Computed values

One impact of a neutral 50 eV Xe atom on p(2×2) asymmetric-dimer model of clean Si(100) (impacting along the normal, in-plane distances 1.79 Å from the uppermost Si and 0.84 Å from an Si 1.4 Å below the top, at 0 K) was studied in r²SCAN molecular dynamics (remark: not checked against measurements; a longer run might end differently; not converged with the k-mesh; one trajectory, not a mean), where its relaxed depth of the Xe that stays below the host's highest atom, negative above it equals -1.4 Å, its distance from the Xe that stays to the nearest Si atom (after relaxing) equals 3.99 Å, its number of unrestored bonds in the slab between the remaining atoms, after relaxing equals 13 and its bond formation count in the slab between the remaining atoms, after relaxing equals 18.